{"formula": "Nb2S", "sg": "P4/nmm", "xc": "rev-vdW-DF2", "mass density [g/cm3]": 7.08, "energy above the lowest-energy combination of other phases [meV per atom]": 35, "density of states at the Fermi level [per eV per atom]": 0.71}
{"formula": "cubic perovskite barium zirconate", "xc": "G₀W₀@r²SCAN", "G₀W₀ valence-band complexity factor": 4.2, "m_h* (G0W0, lightest direction) [m0]": 1.96, "G0W0 hole effective mass along the heaviest direction [m0]": 1.96, "assured Fermi surface complexity factor for holes from G0W0": 3.2, "assured hole density-of-states effective mass (G0W0) [m0]": 3.79}
{"formula": "molybdenum ruthenium aluminum boride (Mo2RuAl4B2)", "sg": "Cmmm, no. 65", "xc": "GGA-PBEsol", "line resistivity at 8 nm linewidth and 300 K (square cross-section) [μΩ·cm]": 35.4}
{"formula": "AlGeSe3", "sg": "R-3", "case": "carriers: electrons", "xc": "a model fitted to full electron-phonon transport (PBEsol, on bands fitted to HSE06's)", "maximum n-type power factor (direction-averaged, from a model fitted to full matrix elements) [μW/(cm K²)]": 7.7}
{"formula": "Cu2MgTe2", "sg": "P-3m1", "xc": "HSE06+D3", "calculated bandgap energy [eV]": 1.06}
{"formula": "iron silicide (Fe7Si6)", "sg": "R-3, no. 148", "xc": "r2SCAN meta-GGA", "E_form [eV/atom]": -0.26}
{"formula": "magnesium cobaltite", "sg": "P4_122, no. 91", "xc": "r2SCAN meta-GGA", "remark": "without scattering by spins", "κ_lat along the a axis at 300 K from the phonon Boltzmann equation in r2SCAN [W m⁻¹ K⁻¹]": 30.45, "phonon thermal conductivity along b at 300 K from r²SCAN Boltzmann transport calculations [W m⁻¹ K⁻¹]": 30.45, "c-axis lattice thermal conductivity at 300 K from the Boltzmann transport equation with r2SCAN [W m⁻¹ K⁻¹]": 32.09, "isotropic average of the lattice thermal conductivity tensor at 300 K without isotopic disorder (phonon Boltzmann equation, r2SCAN meta-GGA) [W m⁻¹ K⁻¹]": 31.24, "highest principal lattice thermal conductivity (LTC) at 300 K from an r2SCAN phonon BTE calculation [W m⁻¹ K⁻¹]": 32.09}
{"formula": "magnesium nickel oxide (MgNiO2)", "sg": "P4_2/mmc, no. 131", "xc": "r²SCAN+U", "volume per atom [Å^3/atom]": 9.2}